Calculated properties

DFT (r2SCAN) predicts that F4GeTl2 (Fmm2, orthorhombic) has a field gradient Vzz (Tl) of 5.26 ×10²¹ V/m², a field gradient's asymmetry (Tl) of 0.26, a field gradient Vzz (Ge) of -17.8 ×10²¹ V/m², a field gradient's asymmetry (Ge) of 0.27, a quadrupole coupling size (Ge) of 84.2 MHz and a highest NQR line (Ge) of 13.9 MHz.